Q: What does DFT (r2SCAN) give for BaSrHf₂O₆ [Fm3̄m, no. 225] (under biaxial strain of -3.6% in the (001) plane, other dimensions fixed)?
A: The half-trace of the in-plane stress tensor (compression negative) is -20.16 GPa.

Q: What does DFT (r2SCAN) give for beta-tridymite silicon dioxide [P6₃/mmc, no. 194] (ε_biax = -1.6% in the (101̄0) plane)?
A: The half-trace of the in-plane stress tensor (compression negative) is -3.926 GPa.

Q: What does DFT (PBEsol) give for K₂Si₂O₅ (potassium disilicate) [I4₁/a, no. 88] (under biaxial strain of +2% in the (110) plane, other dimensions fixed)?
A: The half-trace of the in-plane stress tensor (compression negative) is 2.547 GPa.

Task: estimate the DFT (LDA) result for VMoO₅ (vanadyl molybdate) [P4/n, no. 85] (ε_biax = -2.4% in the (001) plane) (remark: doubtful: it relaxed to a cell whose proportions differ from the given one's by over 8%).
Answer: half-trace of the in-plane stress tensor (compression negative) -1.483 GPa

Q: What does DFT (PBEsol) give for MoWO₆ [P4mm, no. 99] (under biaxial strain of +2.4% in the (110) plane, other dimensions fixed)?
A: The half-trace of the in-plane stress tensor (compression negative) is 8.045 GPa.

Task: estimate the DFT (PBEsol) result for In₃Ga₃N₄Sb₂ [Cm, no. 8] (under biaxial strain of +3% in the (100) plane, other dimensions fixed).
Answer: half-trace of the in-plane stress tensor (compression negative) 4.466 GPa

Task: estimate the rev-vdW-DF2 result for Ge₂Ga₂Te₅ [P3̄m1, no. 164] (ε_biax = +1.2% in the (0001) plane).
Answer: half-trace of the in-plane stress tensor (compression negative) 0.789 GPa

Q: What does DFT (PBE) give for Na2OsO4 [P-62m] (-3.6% biaxial strain in the (0001) plane, other dimensions held)?
A: The half-trace of the in-plane stress tensor (compression negative) is -5.608 GPa.

Task: estimate the vdW-DF result for Sn2Si3Ge5 [I-4m2] (+2.4% biaxial strain in the (001) plane, other dimensions held).
Answer: half-trace of the in-plane stress tensor (compression negative) 2.446 GPa

Task: estimate the WC result for GaAlN2 [P4/mmm] (+0.8% biaxial strain in the (001) plane) (remark: doubtful).
Answer: half-trace of the in-plane stress tensor (compression negative) 3.121 GPa

Task: estimate the DFT (PBE) result for Zr₆GaSn [P6̄m2, no. 187] (under biaxial strain of -3% in the (0001) plane, other dimensions fixed).
Answer: half-trace of the in-plane stress tensor (compression negative) -8.492 GPa

Task: estimate the DFT (r2SCAN) result for LiCaGa [P6̄m2, no. 187] (ε_biax = -1.6% in the (0001) plane).
Answer: half-trace of the in-plane stress tensor (compression negative) -1.383 GPa

Task: estimate the DFT (PBE) result for Ag3In3SnSb [Pm] (+2.4% biaxial strain in the (010) plane).
Answer: half-trace of the in-plane stress tensor (compression negative) 0.814 GPa

Task: estimate the DFT (PBEsol) result for LaRh3Ga2 [P6/mmm] (+1% biaxial strain in the (0001) plane).
Answer: half-trace of the in-plane stress tensor (compression negative) 1.969 GPa

Task: estimate the DFT (r2SCAN) result for Si₂GeO₆ [C222, no. 21] (ε_biax = +2% in the (001) plane).
Answer: half-trace of the in-plane stress tensor (compression negative) 2.458 GPa

Task: estimate the DFT (PBE) result for Pb₂SnO₄ (lead-tin yellow type I) [P4₂/mbc, no. 135] (under biaxial strain of +2.4% in the (100) plane, other dimensions fixed).
Answer: half-trace of the in-plane stress tensor (compression negative) 2.513 GPa

Q: What does optB86b-vdW give for AuCu3-type ThSn₃ (ε_biax = -3% in the (001) plane)?
A: The half-trace of the in-plane stress tensor (compression negative) is -2.642 GPa.

Task: estimate the DFT (PBEsol) result for WS3 [Pm-3m] (+2.4% biaxial strain in the (111) plane).
Answer: half-trace of the in-plane stress tensor (compression negative) 2.487 GPa

Q: What does DFT (r2SCAN) give for Y3ScIn2N6 [Pmmm] (+3% biaxial strain in the (001) plane)?
A: The half-trace of the in-plane stress tensor (compression negative) is 10.43 GPa.

Q: What does PET-OMat-S (machine-learned potential) give for Co₂PtPd [Pmmm, no. 47] (ε_biax = -1.5% in the (001) plane)?
A: The half-trace of the in-plane stress tensor (compression negative) is -4.756 GPa.

Q: What does optB88-vdW give for Hf₄SSe₇ [P3m1, no. 156] (under biaxial strain of +2% in the (0001) plane, other dimensions fixed)?
A: The half-trace of the in-plane stress tensor (compression negative) is 2.687 GPa.

Q: What does DFT (LDA) give for CaCo2O4 [Cmcm] (-2.25% biaxial strain in the (001) plane)?
A: The half-trace of the in-plane stress tensor (compression negative) is -8.559 GPa.

Task: estimate the DFT (PBEsol) result for ScTaO₄ (scandium tantalate) [Cmmm, no. 65] (ε_biax = +1.6% in the (001) plane).
Answer: half-trace of the in-plane stress tensor (compression negative) 5.401 GPa

Task: estimate the DFT (PBEsol) result for CuV₂O₆ (copper metavanadate) [P1̄, no. 2] (ε_biax = -1.5% in the (010) plane) (remark: doubtful).
Answer: half-trace of the in-plane stress tensor (compression negative) -1.608 GPa

Q: What does DFT (PBE) give for NiCu3 [R-3m] (-1% biaxial strain in the (0001) plane) (remark: doubtful)?
A: The half-trace of the in-plane stress tensor (compression negative) is -3.318 GPa.

Q: What does DFT (PBEsol) give for Pb₂ZrTiO₆ (PZT 50/50) [Pmm2, no. 25] (ε_biax = +1.5% in the (001) plane)?
A: The half-trace of the in-plane stress tensor (compression negative) is 1.244 GPa.

Q: What does DFT (r2SCAN) give for YLuTa₂O₈ [P2, no. 3] (ε_biax = +2.4% in the (010) plane)?
A: The half-trace of the in-plane stress tensor (compression negative) is 7.770 GPa.

Q: What does DFT (PBE) give for SiGeC₁₄ [Imm2, no. 44] (under biaxial strain of +1.5% in the (100) plane, other dimensions fixed)?
A: The half-trace of the in-plane stress tensor (compression negative) is 11.77 GPa.

Task: estimate the DFT (PBEsol) result for HfTiO4 [C2/m] (+2.4% biaxial strain in the (001) plane, other dimensions held).
Answer: half-trace of the in-plane stress tensor (compression negative) 9.275 GPa

Q: What does DFT (PBEsol) give for CoNiB₂ [Amm2, no. 38] (ε_biax = -1.5% in the (001) plane) (remark: doubtful)?
A: The half-trace of the in-plane stress tensor (compression negative) is -7.552 GPa.

Q: What does DFT (r2SCAN) give for Hf₃Ti₃N₄O₆ [Cm, no. 8] (ε_biax = +1.2% in the (001) plane)?
A: The half-trace of the in-plane stress tensor (compression negative) is 4.949 GPa.

Task: estimate the DFT (PBEsol) result for CdHfAs₂O₈ [I4̄m2, no. 119] (under biaxial strain of -2.4% in the (001) plane, other dimensions fixed).
Answer: half-trace of the in-plane stress tensor (compression negative) -9.443 GPa